Calculated properties

r²SCAN+U run on KPdCrF6 (space group F-43m) finished: formation energy = -2.52 eV per atom
r²SCAN+U run on Cs2NiVF6 (space group Fm-3m) finished: largest atomic moment = 2.35 μB, magnetisation = 0.38 T, lead of parallel spins over the best other order = 5 meV per magnetic atom